DFT results

cubic BaZn (Pm-3m, No. 221); DFT (LDA) (remark: doubtful: it includes the strain energy of another functional's geometry); formation energy -0.08 eV per atom
monoclinic Sr2LaNbO6 (C2/m, No. 12); hybrid DFT (HSE06); transverse speed of sound in a polycrystal 2.986 km/s; elastic Debye temperature 403.8 K
PbBiO2I (I4mm); MACE-MPA-0 (machine-learned potential); volume 23.5 Å³ per atom
Na2SiSeO6 (R3), +0.75% biaxial strain in the (11-20) plane; DFT (PBEsol); static dielectric constant 8.2
rhombohedral Ga4PAs2Sb (R3m, No. 160); DFT (r2SCAN); lowest optical phonon at the zone centre (negative if imaginary) 44.72 cm⁻¹
Ba2Y2O5 (C2/m); DFT (PBEsol); volume 16.9 Å³ per atom
orthorhombic FeC4O4 (Ibam, No. 72), at the lattice parameters of RuC4O4; r2SCAN+rVV10 (remark: without LO-TO splitting); highest zone-center phonon 2170 cm⁻¹
tetragonal Mg3RhCd2 (P4/mmm, No. 123); DFT (r2SCAN); lowest optical phonon at the zone centre (negative if imaginary) 70.98 cm⁻¹